Calculations on Ru(C2H4)Cl(CO)3 adsorbed on Ru(0001) with rev-vdW-DF2 (remark: a ligand is bound by another atom than usual; some starts fell apart, so it may be short-lived) yield a shortest bond between an Ru atom of the adsorbate and an Ru atom of the surface of 2.66 Å, a shortest adsorbate-to-substrate C–Ru bond distance of 2.02 Å, a shortest adsorbate-to-substrate O–Ru bond distance of 2.23 Å, a shortest adsorbate-to-substrate Cl–Ru bond distance of 2.41 Å, a d_max(Ru-C) within the adsorbate of 2.32 Å and an intramolecular C–C bond length of the adsorbed species of 1.38 Å.